Calculated properties

Q: What does r2SCAN ΔSCF on r2SCAN+rVV10 geometries give for a surface Zr atom (bonded to 4 O, and to Cl of the adsorbate; 0.9 Å below the adsorbate-free surface's top heavy atom) beside reacted SiMe3Cl (split into C3H9Si (on O) and Cl (on Zr)) on bare monoclinic ZrO2(001) (coverage 0.93 per nm²) (remark: its lab check passed, but had no case like this; the surface is metastable, as it has a lower form; other products may be lower; less sure for a transition metal in a compound)?
A: The core-level Zr 3d5/2 binding-energy shift (relative to the substrate's own line) is -0.04 eV, the initial-state part of the Zr 3d5/2 shift (relative to the substrate's own line) is -0.21 eV and the final-state (screening) part of the Zr 3d5/2 shift (relative to the substrate's own line) is 0.17 eV.